At the r2SCAN level, Zn on N's site in Ti2N in P42/mnm shows a local magnetic moment on Zn of 0 Bohr magnetons, a trace of the relaxation volume tensor of 18.5 Å³ and a nearest Zn–Ti separation of 2.29 Å.